gas-phase dissociative electron attachment e⁻ + Hf(MeCp)(NMe2)2 → Hf(MeCp)(NMe2) + NMe2⁻ by B2GP-PLYP-D3(BJ)//ωB97X-D3(BJ) (remark: not checked against measurements; a ground state's spin is unsure) → reaction threshold energy from thermochemistry at 0 K 3.62 eV